Computed values

compound & space group & case & functional & remark & result \\
\hline
ReSeTe & P$\bar{1}$, No. 2 & nanosheet, thickness of 2 layers & r2SCAN+D3(BJ) & - & energy of cleavage 0.42 J/m² \\
RhY$_2$Si$_3$ & P6$_3$/mmc, No. 194 & zirconium incorporated on the yttrium sublattice (next to 12 Si), site fraction 1/8 & r2SCAN & - & electronic density of states near the Fermi level (within about 0.4 eV) 0.284 states/eV per atom \\
In3Ga4As2Sb5 & P1 & S substituting for As (next to 3 Ga and 1 In), 1 in 4 & PBEsol & - & calculated E$_{LUMO}$ − E$_{HOMO}$ 0.000 eV \\
Au8Sn & I4/mmm & (110) surface, 12.5 Å film & HSE06 & - & electronic density of states near the Fermi level (within about 0.2 eV) 0.282 states/eV per atom \\
GaK & Pnma, No. 62 & (010) face, slab thickness = 8.9 Å & HSE06 & doubtful: the k-points may have missed a band edge, or a crossing of bands & electron affinity (EA) 2.29 eV \\
AlTi$_3$C & Cmcm, No. 63 & nitrogen incorporated on the carbon sublattice, site fraction 1/6 & LDA & doubtful: it includes the strain energy of another functional's geometry & energy of substitution -3.14 eV \\
ZnMgSc$_6$O$_2$ & Fm$\bar{3}$m, No. 225 & - & r2SCAN & - & bulk modulus K 99 GPa \\
Sc$_2$PBi & R3m, No. 160 & (11$\bar{2}$0) face, slab thickness = 7.4 Å & MS0 & - & work function φ 3.87 eV \\
ZrPtIn & F-43m & - & PBEsol+SOC & - & electronic density of states near the Fermi level (within about 0.4 eV) 1.168 states/eV per atom \\
RuTiBa$_2$O$_6$ & I4/mmm, No. 139 & neutral titanium on the barium site, relative to the pure elements, supercell of 30 atoms & r2SCAN & - & E$_f$ 1.69 eV \\
ZnCu$_2$O$_4$ & R3m, No. 160 & neutral oxygen-site vacancy (site 1 of 4), cell size N$_{atoms}$ = 28 & HISS & - & electronic density of states near the Fermi level (within about 0.4 eV) 0.224 states/eV per atom \\
AlInPAs & P$\bar{4}$m2, No. 115 & cadmium incorporated on the aluminum sublattice, doped with 25% cadmium & HSE06 & - & calculated E$_{LUMO}$ − E$_{HOMO}$ 0.000 eV \\
Hf4InGa & P4/mcc & neutral In vacancy, 24-atom cell & r2SCAN & - & average outward breathing displacement of the defect's nearest neighbours -0.031 Å; maximum host-atom displacement 0.213 Å \\
HfO2 & C2/m & - & HSE06 & - & smallest interatomic separation 2.027 Å \\
Pt$_4$ScMgSi$_2$ & Amm2, No. 38 & neutral silicon-site vacancy (6-fold site), cell size N$_{atoms}$ = 24 & r2SCAN & - & average outward breathing displacement of the defect's nearest neighbours 0.123 Å; maximum host-atom displacement 0.754 Å \\
Sr2SiO4 & P21/m & (100) surface, 10.4 Å film & HSE06 & - & specific surface energy 0.65 J/m² \\